Simulation summary

Within Boltzmann equation in r2SCAN, with Cd's mass set to 200.6, Cd2CuBSe4 in I-4 (temperature: 300, mass of: Cd, mass: 200.6) is found to have a mean lattice thermal conductivity at 300 K by the Boltzmann equation in r2SCAN, with one element's mass changed of 2.47 W/(m K), a lattice thermal conductivity in its best direction at 300 K by the Boltzmann equation in r2SCAN, with one element's mass changed of 2.66 W/(m K), a lattice thermal conductivity in its worst direction at 300 K by the Boltzmann equation in r2SCAN, with one element's mass changed of 2.09 W/(m K), a ratio of the best direction's lattice thermal conductivity to the worst's at 300 K by the Boltzmann equation in r2SCAN, with one element's mass changed of 1.27, a mean lattice thermal conductivity with one isotope of each element at 300 K by the Boltzmann equation in r2SCAN, with one element's mass changed of 2.53 W/(m K) and a mean width of the phonons, as a share of their frequency, at 300 K by the Boltzmann equation in r2SCAN, with one element's mass changed of 2.15 %.